the study of doping limits (r2SCAN+rVV10, against HSE06's band edges) gives orthorhombic CdAg2SiS4 [#31] an n-type doping limit (E_CBM − E_F) of 0.99 eV, a p-type dopability limit above the valence band edge of 0.17 eV and a higher of the two doping limits, each measured into the gap from its band edge of 0.99 eV.

r2SCAN+rVV10 gives hexagonal CaCs6Te4 [#186] a B_0 of 10 GPa.

r2SCAN meta-GGA gives cubic ZrB6 [#221] a maximum on-site magnetic moment of 0.89 μ_B, a μ_0M of 0.00 T and an energy of the lowest non-ferromagnetic order relative to the ferromagnetic state of -104 meV per magnetic atom.

the study of doping limits (r2SCAN, against HSE06's band edges) gives Zn2Si2As3P [C2] an n-type doping limit (E_CBM − E_F) of 0.33 eV, a p-type dopability limit above the valence band edge of -0.28 eV and a higher of the two doping limits, each measured into the gap from its band edge of 0.33 eV.

r2SCAN+rVV10 predicts that orthorhombic CdCu2SiTe2Se2 [#42] has a shear elastic modulus of 24 GPa and a modulus of elasticity in tension of 64 GPa.

RPBE gives a (100) slab of monoclinic Cu3O5B [#14] (remark: on (100), next to Cu and O) a RPBE energy of H2 fragments coadsorbed on neighboring sites of -1.38 eV.

r2SCAN meta-GGA predicts that orthorhombic ZnRuTm [#74] has a B_0 of 128 GPa.

r2SCAN meta-GGA predicts that orthorhombic ZnMgO2 [#62] has a ΔE_f of -2.09 eV/atom.

r2SCAN+rVV10 predicts that a (001) slab of monoclinic NiTaNa2Se4 [#15] has a surface formation energy of 0.21 J m⁻².

r2SCAN+U predicts that a (121) slab of perovskite VHoO3 (remark: with the H2O split) has an adsorption energy for H2O bound to a cationic metal or metalloid centre of -1.83 eV and a ΔΔE_ads(CO − H2O) at a metal/metalloid ion site of 0.97 eV.

r2SCAN+U, with faces that a learned potential relaxed and DFT didn't predicts that orthorhombic Mn3Sr4O10 [#64] has an E_form of a 5 nm particle from MLFF-relaxed slabs not re-relaxed in DFT of -2.514 eV/atom.

the RPA on formation and cohesion (on r2SCAN's orbitals) gives monoclinic Ni2GeSi [#11] a RPA formation energy of -0.31 eV/atom and a RPA atomization energy per atom of 4.52 eV/atom.